Within DFT-r2SCAN, bcc Mo(100) roughened by 0.5 monolayer of its own atoms on random lattice sites and then with 3.8 Cl atoms per nm², deposited at random and annealed (mean of 2 samples, 159 Å² surface cell) (remark: the bare face reconstructs in this cell) is found to have a mean Mo-Cl bond length at the interface with the substrate, added-atom bonds only of 2.53 Å.